DFT results

Mg (0001) [P6₃/mmc] on a Zr (0001) [P6₃/mmc] substrate, coincidence cell 3 by r2SCAN+rVV10 => interface separation energy 2.55 J/m², closest atomic contact across the interface 3.21 Å, interfacial contact potential -0.516 eV
Cs₂ZrCl₆ (110) [Fm3̄m] on a HfSe₃ (001) [P2₁/m] substrate by r2SCAN+rVV10 => interface separation energy 0.162 J/m², closest atomic contact across the interface 3.57 Å, potential step due to the interface dipole 0.0541 eV
I4/mmm Sr2ZnN2(001) on R-3m Ba2NF(10-14) by r2SCAN+rVV10 => interface separation energy 1.43 J/m², closest atomic contact across the interface 2.46 Å, potential step due to the interface dipole -0.419 eV
Pa-3 MgTe2(100) on P21 HfZrO4(001) [ferroelectric hafnia (100)] by r2SCAN+rVV10 => interface separation energy 0.819 J/m², closest atomic contact across the interface 2.04 Å, potential step due to the interface dipole 0.292 eV
YSi₂ (001) [I4₁/amd] on a HfO₂ (111) [P2₁/c] substrate by r2SCAN+rVV10 (remark: this method failed a lab check: work of separation) => interface separation energy 0.879 J/m²
RbF (100) [Fm3̄m] on a CsPbCl₃ (100) [Pm3̄m] substrate by r2SCAN+rVV10 => interface separation energy 0.388 J/m², closest atomic contact across the interface 2.63 Å, potential step due to the interface dipole -1.58 eV
CaSe (100) [Fm3̄m] on an AgGaS₂ (101) [I4̄2d] substrate by r2SCAN+rVV10 => interface separation energy 0.512 J/m², closest atomic contact across the interface 2.63 Å, potential step due to the interface dipole -1.14 eV
LiF (100) [Fm3̄m] on a PtP₂ (100) [Pa3̄] substrate by r2SCAN+rVV10 => interface separation energy 0.278 J/m², closest atomic contact across the interface 2.82 Å, potential step due to the interface dipole -0.452 eV
SrMg₂As₂ (0001) [P3̄m1] on a La₂Zr₂O₇ (110) [Fd3̄m] substrate by r2SCAN+rVV10 => interface separation energy 0.864 J/m², closest atomic contact across the interface 1.99 Å, potential step due to the interface dipole 0.898 eV
BeO (101̄0) [P6₃mc] on a RbSmO₂ (101̄1) [R3̄m] substrate by r2SCAN+rVV10 => interface separation energy 0.269 J/m², closest atomic contact across the interface 2.78 Å, potential step due to the interface dipole 1.16 eV
Zr (0001) [P6₃/mmc] on a Li₃Sb (111) [Fm3̄m] substrate by r2SCAN+rVV10 (remark: this method failed a lab check: work of separation) => interface separation energy 1.50 J/m²
ZnTe (110) [F4̄3m] on a Tl₂O (0001) [R3̄m] substrate by r2SCAN+rVV10 => interface separation energy 0.223 J/m², closest atomic contact across the interface 3.83 Å, potential step due to the interface dipole -0.0152 eV
MgF₂ (110) [P4₂/mnm] on a CdS (112̄0) [P6₃mc] substrate, coincidence cell 2 by r2SCAN+rVV10 => interface separation energy 0.333 J/m², closest atomic contact across the interface 2.33 Å, potential step due to the interface dipole 0.482 eV
In (101) [I4/mmm] on a MgBr₂ (0001) [P3̄m1] substrate by r2SCAN+rVV10 (remark: this method failed a lab check: work of separation) => interface separation energy 0.228 J/m²
YPO₄ (110) [I4₁/amd] on a ZnO (112̄0) [P6₃mc] substrate by r2SCAN+rVV10 => interface separation energy 0.731 J/m², closest atomic contact across the interface 1.98 Å, potential step due to the interface dipole 0.391 eV
P42/nmc ZrO2(001) on Pca21 CoAsS(010) by r2SCAN+rVV10 => interface separation energy 0.635 J/m², closest atomic contact across the interface 2.07 Å, potential step due to the interface dipole 0.273 eV
BL Ta₄Co₂PdSe₁₂ by r2SCAN+rVV10 (remark: this method failed a lab check: work of separation) => separation work 0.343 J/m²
Pm-3m KZnF3(100) on P4mm PbTiO3(100) by r2SCAN+rVV10 => interface separation energy 1.63 J/m², closest atomic contact across the interface 2.06 Å, potential step due to the interface dipole -1.85 eV
Fm-3m Ag(111) on Fm-3m Rb2S(111) by r2SCAN+rVV10 (remark: this method failed a lab check: work of separation) => interface separation energy 0.341 J/m²
F-43m GaSb(110) on F-43m ZnTe(110) by r2SCAN+rVV10 => interface separation energy 1.07 J/m², closest atomic contact across the interface 2.59 Å, potential step due to the interface dipole -0.0324 eV
TaS₂ (0001) [P6₃/mmc] on a WP₂ (010) [Cmc2₁] substrate, coincidence cell 3 by r2SCAN+rVV10 => interface separation energy 0.420 J/m², closest atomic contact across the interface 2.84 Å, interfacial contact potential 1.09 eV
TaO₂ (100) [P4₂/mnm] on a CuCrO₂ (112̄0) [R3̄m] substrate by r2SCAN+rVV10 (remark: this method failed a lab check: work of separation) => interface separation energy 1.97 J/m²
Y₂Ti₂O₇ (110) [Fd3̄m] on a BeTe (110) [F4̄3m] substrate by r2SCAN+rVV10 => interface separation energy 0.703 J/m², closest atomic contact across the interface 1.56 Å, potential step due to the interface dipole -1.97 eV
InP (110) [F4̄3m] on a PbS (110) [Fm3̄m] substrate, coincidence cell 2 by r2SCAN+rVV10 => interface separation energy 1.03 J/m², closest atomic contact across the interface 2.57 Å, potential step due to the interface dipole 0.732 eV
HfB₂ (0001) [P6/mmm] on a Pd (111) [Fm3̄m] substrate by r2SCAN+rVV10 => interface separation energy 5.79 J/m², closest atomic contact across the interface 2.50 Å, interfacial contact potential -0.530 eV
YAlO₃ (001) [Pnma] on a GdGaO₃ (100) [Pnma] substrate by r2SCAN+rVV10 => interface separation energy 3.61 J/m², closest atomic contact across the interface 1.89 Å, potential step due to the interface dipole 0.279 eV
WS₂ (0001) [P6₃/mmc] on a K₂Pt (111) [Fm3̄m] substrate by r2SCAN+rVV10 => interface separation energy 0.349 J/m², closest atomic contact across the interface 3.29 Å, potential step due to the interface dipole 1.48 eV
Pnma CaTiO3(001) on Pnma LaRhO3(100) by r2SCAN+rVV10 => interface separation energy 3.05 J/m², closest atomic contact across the interface 1.97 Å, potential step due to the interface dipole 0.183 eV
W (110) [Im3̄m] on a Mo (110) [Im3̄m] substrate, coincidence cell 2 by r2SCAN+rVV10 => interface separation energy 6.48 J/m², closest atomic contact across the interface 2.72 Å, interfacial contact potential 0.319 eV
BL Zr₂SiAsTe₂ by r2SCAN+rVV10 (remark: this method failed a lab check: work of separation) => separation work 0.409 J/m²
Fd-3m TiW(100) [bcc (100)] on C2/c Lu2SiO5(10-1) by r2SCAN+rVV10 (remark: this method failed a lab check: work of separation) => interface separation energy 1.70 J/m²
I4/mmm TiH2(101) on Fm-3m MgS(100) by r2SCAN+rVV10 (remark: this method failed a lab check: work of separation) => interface separation energy 0.515 J/m²